- VRh2Ga (space group Fm-3m): PET-OMat-S (machine-learned potential) formation energy per atom -0.48 eV/atom
- MgPt2Al (space group P4/mmm): DFT-PBEsol formation energy per atom -0.96 eV/atom